First-principles data

Formula  System  Method  Total energy per atom referenced to zero strain [meV atom⁻¹]  Uniaxial membrane stress (negative in compression) [N/m]
AgCrP2Se6  nanosheet, +3.6% in-plane uniaxial strain perpendicular to the shortest lattice vector, other dimensions fixed  SevenNet-0 (machine-learned potential)  4.370  1.082